Computed values

a (110)-oriented Ag2 S3 Si1 surface (Cmc2_1) (terminated by 2 S over Si) was studied in DFT (r2SCAN), where its surface formation energy equals 0.36 J m⁻². A small hole polaron in Ca1 O6 Sc2 Ti1 (R3) was studied in DFT (r2SCAN), where its energy gain of the trapped state over the delocalized state equals 0.67 eV, its energy level above the valence band maximum equals 1.94 eV and its distortion energy E_dist equals 1.27 eV. Within r²SCAN+rVV10, a (001)-oriented Ag1 Cu1 P1 Se4 surface (I-4) (terminated by half a plane of AgCu over 2 Se) is found to have an average surface energy of the two slab faces of 0.47 J m⁻² and a mean tensile surface stress averaged over in-plane directions of -0.2 N/m. Within DFT (r2SCAN), a (110)-oriented Al1 N1 O1 Zn1 surface (Pmc2_1) (terminated by Al1 N1 O1 Zn1 over Al1 N1 O1 Zn1) is found to have an out-of-plane displacement of outer oxygen atoms (positive away from the slab centre) of 0.02 angstrom, an out-of-plane displacement of outer zinc atoms (positive away from the slab centre) of -0.13 angstrom, an out-of-plane displacement of outer aluminum atoms (positive away from the slab centre) of -0.41 angstrom and an out-of-plane displacement of outer nitrogen atoms (positive away from the slab centre) of 0.09 angstrom. H_i in orthorhombic ZWP (under the most favorable growth conditions for the defect) was studied in r²SCAN with HSE06 band edges, where its formation energy (charge +1, Fermi level at VBM) equals -2.23 eV, its formation energy (charge 0, Fermi level at VBM) equals 1.67 eV and its formation energy (charge -1, Fermi level at VBM) equals 5.92 eV. Within DFT (r2SCAN), a substitutionally disordered alloy of Sr3Al2Sn0.5Si1.5 (Immm) is found to have a mean atomic volume of 28.9 Å^3/atom. N_S in Janus SnSeS (P3m1) was studied in r²SCAN+rVV10 with HSE06 band edges, where its number of unpaired electrons (q = +3) equals 0.00, its number of unpaired electrons (q = +1) equals 0.00, its number of unpaired electrons (q = 0) equals 1 and its number of unpaired electrons (q = -1) equals 0.00. Within DFT (r2SCAN), the (11-22) surface of CaTiTeO6 (P312) (ending in O over 2 O) is found to have a height of occupied surface states above the valence-band maximum (VBM) of 0.57 eV and a scalar surface stress ½ Tr f (positive if tensile) of 0.8 N/m. F_O in Ca2 O10 Si2 Sn1 Ti1 (P-1) (2i, frac. coords. 0.27 0.39 0.6, growth conditions minimizing the defect's E_form) was studied in r²SCAN with HSE06 band edges (remark: further charges may be stable), where its E_form (EF at midgap) equals 0.39 eV. A substitutionally disordered alloy of Zr0.9Hf0.1O2 (Pbca) was studied in hybrid DFT (HSE06), where its calculated fundamental gap including spin–orbit effects equals 5.42 eV, its calculated smallest valence-to-conduction band separation at the same k-point equals 5.56 eV and its calculated bowing parameter b of the energy gap equals 0.27 eV. a (130)-oriented Cu1 La1 N4 Zr2 surface (Cmcm) (terminated by half a plane of Cu over LaN, from the bulk band edges) was studied in hybrid DFT (HSE06), where its electron affinity (EA) equals 2.78 eV. Within DFT (r2SCAN), a (011)-oriented Ir3 Si5 surface (P2_1/c) (terminated by Si over half a plane of Si, half a plane of Ir4Si2, Ir, half a plane of Si, Si, Si and IrSi, from the bulk band edges) is found to have an ionization energy of 5.08 eV. a (100)-oriented P1 Sn1 Sr1 surface (P4/nmm) (terminated by P1 Sn1 Sr1 over P1 Sn1 Sr1) was studied in r²SCAN+rVV10, where its surface formation energy equals 0.87 J m⁻². Within r²SCAN with HSE06 band edges, Cu vacancy in Y3CuSiS7 (P63) (remark: further charges may be stable) is found to have a (1-/1+) transition level above the valence band of 0.24 eV and a (1-/1+) transition level below the conduction band of 2.50 eV. Within r²SCAN+rVV10 with HSE06 band edges, Nd_Th in thorium nitride iodide (P4/nmm) (under the most favorable growth conditions for the defect) is found to have an E_form (EF at midgap) of -0.06 eV. a (100)-oriented cubic rubidium cadmium fluoride surface (terminated by RbF over CdF2, from the bulk band edges) was studied in hybrid DFT (HSE06), where its electron affinity (EA) equals 1.83 eV. Within DFT (r2SCAN), a (110)-oriented Al4 Ba1 S7 surface (Pmn2_1) (terminated by S over Ba) is found to have a height of occupied surface states above the valence-band maximum (VBM) of 0.63 eV, an energy separation of unfilled surface states below the conduction-band bottom of 0.24 eV and a scalar surface stress ½ Tr f (positive if tensile) of 0.0 N/m. a (102)-oriented chalcopyrite Ga2AsP surface (terminated by Ga2AsP over Ga2AsP) was studied in DFT (r2SCAN), where its calculated surface bandgap Eg equals 1.22 eV. Within DFT (r2SCAN), a (0001)-oriented delta-molybdenum mononitride surface (P6_3mc) (terminated by N over 4 Mo and, on the other side, terminated by 3 N over 4 Mo) is found to have an average surface energy of the two slab faces of 3.13 J m⁻² and a mean tensile surface stress averaged over in-plane directions of -0.7 N/m. Within DFT (r2SCAN), a (10-11)-oriented shandite-type Co3In2S2 surface (terminated by half a plane of CoIn over S) is found to have a WF of 4.46 eV. La on Al's site next to a vacancy of O in alpha-Al2O3 (R-3c) was studied in hybrid DFT (HSE06), where its (2-/1-) double acceptor level above the valence band equals 7.94 eV and its (2-/1-) double acceptor level below the conduction band equals 0.16 eV. Within r²SCAN+rVV10, a substitutionally disordered alloy of V0.067Al0.933Sb (F-43m) is found to have a mixing enthalpy of 1.1 meV/atom, a solid-solution interaction parameter W of 0.036 eV per shared site, a net magnetic spin moment μ_spin of 0.07 μ_B/atom, a mass density of 4.27 g cm⁻³ and a relative excess volume V^E/V_Vegard of 0.1 %. Within DFT (r2SCAN), a (131)-oriented B6 Fe5 surface (Cmmm) (terminated by B over Fe2B2) is found to have a surface formation energy of 1.81 J m⁻². a (001)-oriented C1 P1 V3 surface (Cmcm) (terminated by V over C and, on the other side, terminated by VP over V) was studied in DFT (r2SCAN), where its average surface energy of the two slab faces equals 2.48 J m⁻² and its mean tensile surface stress averaged over in-plane directions equals 3.8 N/m. Within hybrid DFT (HSE06), the (001) surface of Ca3Al2TiO8 (P21) (ending in Ca2O2 over 2 O, from the bulk band edges) is found to have an ionization energy of 5.44 eV. a (110)-oriented As1 Au1 Ba1 Sr1 surface (F-43m) (terminated by As1 Au1 Ba1 Sr1 over As1 Au1 Ba1 Sr1, from the bulk band edges) was studied in hybrid DFT (HSE06), where its electron affinity (EA) equals 2.33 eV. V_Bi in bismuth diselenide (C2/m) (under the most favorable growth conditions for the defect) was studied in r²SCAN+rVV10 with HSE06 band edges, where its formation energy (charge +3, Fermi level at VBM) equals 0.48 eV, its formation energy (charge +1, Fermi level at VBM) equals 0.33 eV and its formation energy (charge -1, Fermi level at VBM) equals 1.51 eV. Within DFT (r2SCAN), V_Ge^× in Ge1 Pt1 Sr1 (P2_13) (Ge-rich) is found to have an E_f of 2.60 eV. The (102) surface of BaPr2MnS5 (I4/mcm) (ending in Pr over S) was studied in DFT (r2SCAN), where its out-of-plane displacement of outer praseodymium atoms (positive away from the slab centre) equals -0.40 angstrom. Nd_Li in LiGaSi2O6 clinopyroxene (C2/c) (under the most favorable growth conditions for the defect) was studied in r²SCAN with HSE06 band edges (remark: further charges may be stable; The perfect crystal gains by a distortion that a defect or a carrier set off in another calculation, so it is probably unstable at 0 K, and these numbers are for the undistorted form), where its E_form (EF at midgap) equals 0.58 eV. V_Ni^× in Hf6 Ni1 Sb2 (P-62m) (Ni-rich) was studied in DFT (r2SCAN), where its E_f equals 2.19 eV. Within DFT (r2SCAN), a (21-34)-oriented Ga1 In3 O6 surface (R-3) (terminated by InO over InO2, from the bulk band edges) is found to have an electron affinity (EA) of 4.48 eV.